1. MnFeSi (Pnma, orthorhombic), neutral Fe vacancy, iron-rich environment: r2SCAN meta-GGA formation energy 1.49 eV
2. ordered NiGe0.25Si1.75 (P-43m, cubic): DFT (PBEsol) formation energy -0.41 eV/atom
3. K3CuGeSi3 (Pmn2_1, orthorhombic): r2SCAN meta-GGA shear modulus 13 GPa, Young's modulus 33 GPa
4. Mo5N3 (P6_3/mmc, hexagonal): r2SCAN meta-GGA density 9.44 g/cm³, energy above competing phases 32 meV/atom, cohesive energy 5.69 eV/atom, states at Fermi level 0.65 per eV per atom
5. Zn8P2SeS3Br2 (P-4): HSE06 hybrid DFT formation energy -0.75 eV/atom
6. Zn2NiFe3O8 (C2/m, monoclinic): r2SCANh magnetic moment 0.00 μB/atom
7. InBrF2 (P4_2/mnm, tetragonal): r2SCAN meta-GGA formation energy -2.19 eV/atom
8. double perovskite Ba2YBiO6 (Fm-3m), (100) surface, against: water: band alignment in G0W0 (on r2SCAN's bands) (remark: from the mean of two faces 0.6 eV apart; the crystal distorts in a learned potential) ionisation energy by G0W0 6.12 eV, electron affinity by G0W0 1.69 eV, margin for making hydrogen at pH 7 by G0W0 2.33 eV, margin for making oxygen at pH 7 by G0W0 0.86 eV, limiting margin for splitting neutral water by G0W0 at the most stable face 0.86 eV
9. Ni3Cu2 (C2/m), (100) surface: r2SCAN meta-GGA (remark: on the NiCu side of (100), next to Ni) barrier to splitting adsorbed H2O in r2SCAN 0.55 eV, transition-state energy for splitting H2O in r2SCAN -0.03 eV, energy of H2O's fragments side by side in r2SCAN -1.05 eV
10. Lu2Mg2Si2Te (R-3m, rhombohedral): r2SCAN+rVV10 shear modulus 49 GPa, Young's modulus 118 GPa
11. Y3NiPd (Pnnm, orthorhombic): r2SCAN meta-GGA (remark: the magnetic order is undecided) magnetic moment 0.06 μB/atom
12. AlZr3Si2Se2S (Pmmn, orthorhombic): r2SCAN meta-GGA shear modulus 79 GPa, Young's modulus 192 GPa
13. NiAgAl2 (Fm-3m, cubic): r2SCAN meta-GGA volume 13.8 Å³/atom
14. Li2NdCuOSeS (Pmmn, orthorhombic), N replacing O: a hydrogen-like model (on r2SCAN+rVV10's band mass) (remark: a hydrogen-like estimate; 4f levels left out) dopant acceptor level above the valence-band top 0.08 eV, defect's deepest level, from the nearer band edge 0.08 eV
15. BaSrZnTeO6 (P4/nmm, tetragonal), (101)-oriented surface: HSE06, as a correction to r2SCAN+rVV10 (remark: about 1.6 eV more on a face of like energy) ionisation energy by HSE06 5.92 eV, electron affinity by HSE06 2.93 eV
16. In2Te2Se (Cc, monoclinic): r2SCAN+rVV10 formation energy -0.49 eV/atom